DFT results

Sr$_2$HfPbO$_6$ (space group P4/mmm, No. 123) was studied in DFT-PBE (remark: doubtful: it includes the strain energy of another functional's geometry), where its ΔH$_f$ equals -2.5 eV/atom.